DFT results

orthorhombic Zr3AlN (space group Cmcm), Pb_Zr center (14-fold site), dopant: Pb, 5.56%
functional: r²SCAN
N(E) within ~0.4 eV of EF: 0.556 states/eV per atom